Simulation summary

[r2SCAN+rVV10] porous OSG low-k dielectric (SiCOH) with Si:CH3 = 3:2 (represented by Si₂₇C₁₈O₄₅H₅₄), reaction Si-CH3 + H2O → Si-OH + CH4 of one molecule with one Si-CH3 bond, at one 1.83 Å bond picked for a low transition state, with the attacked Si bonded to 3 O and 1 C, and the leaving C to 3 H and 1 Si at angles of 110°, 110° and 112° to the bond (remark: this method missed its lab check on reaction energies; the glass is a bond-switching model): free energy of reaction (each gas at 1 bar, with the by-product removed to the gas, 25 °C) = -1.09 eV, free energy of reaction (each gas at 1 bar, with the by-product removed to the gas, 400 °C) = -1.02 eV, free energy of reaction (each gas at 1 bar, with the by-product removed to the gas, 900 °C) = -0.92 eV